## Zr4CN3 (Pm-3m)
r2SCAN results
DOS near E$_F$ (about ±0.2 eV): 0.281 states/eV per atom

## Zr$_2$Rh$_6$B (Fm-3m)
HISS results
DOS near E$_F$ (about ±0.2 eV): 0.456 states/eV per atom

## NbAuAl$_2$ (P4/mmm)
rMS-RPBEl results
DOS near E$_F$ (about ±0.2 eV): 0.342 states/eV per atom
⟨v$_F$⟩: 4.900 10⁵ m/s

## NbTiWSi6 (P2)
r2SCAN results
DOS near E$_F$ (about ±0.2 eV): 0.321 states/eV per atom

## V$_3$Mo$_5$ (P4/mmm)
BLYP results
DOS near E$_F$ (about ±0.2 eV): 0.610 states/eV per atom

## Li2NaZnF6 (Fm-3m)
HSE06 results
remark: doubtful: the average over energy may be far from the value at the Fermi level itself, and can even change the other way
DOS near E$_F$ (about ±0.2 eV): 0.778 states/eV per atom

## Ta8MnMo (P-1)
rev-vdW-DF2 results
DOS near E$_F$ (about ±0.2 eV): 0.909 states/eV per atom

## Zr$_3$Au (P4/mmm), same cell size and shape as Nb$_3$Au
MS2 results
DOS near E$_F$ (about ±0.2 eV): 1.165 states/eV per atom
⟨v$_F$⟩: 3.498 10⁵ m/s

## HfTeSe (C2/m), 2 GPa
SCAN+rVV10 results
DOS near E$_F$ (about ±0.2 eV): 0.102 states/eV per atom

## ZrTiBSe (R3m)
LDA (VWN) results
DOS near E$_F$ (about ±0.2 eV): 0.504 states/eV per atom
⟨v$_F$⟩: 3.538 10⁵ m/s

## ordered ScSe$_{0.5}$Te$_{0.5}$ (R-3m)
SCAN+rVV10 results
DOS near E$_F$ (about ±0.2 eV): 0.551 states/eV per atom
⟨v$_F$⟩: 3.330 10⁵ m/s

## VPd$_3$Au$_2$ (Cmmm)
HSE06 results
remark: not the ground state
DOS near E$_F$ (about ±0.2 eV): 0.275 states/eV per atom
spin polarization near the Fermi level: 18.16 %
largest on-site spin moment: 2.444 μ_B

## Ti$_4$RhCu (Cmmm)
r2SCAN results
DOS near E$_F$ (about ±0.2 eV): 0.504 states/eV per atom

## Nb$_5$V (C2/m)
PBEsol results
DOS near E$_F$ (about ±0.2 eV): 1.515 states/eV per atom

## MoNi (P4/mmm), same cell size and shape as MoIr
r2SCAN results
remark: doubtful: the cells may be in different spin or electronic states, so their differences needn't come from the stated change
DOS near E$_F$ (about ±0.2 eV): 0.850 states/eV per atom
⟨v$_F$⟩: 4.482 10⁵ m/s
direction-averaged ω$_p$: 6.328 eV
basal-plane Drude plasma energy ħω_p: 6.891 eV
free-carrier plasma energy in the c direction: 5.015 eV
orientation-averaged ρλ product: 7.046 10⁻¹⁶ Ω m²

## Ti2Nb3 (R-3m), on the lattice of Ti2W3
LDA results
DOS near E$_F$ (about ±0.2 eV): 1.516 states/eV per atom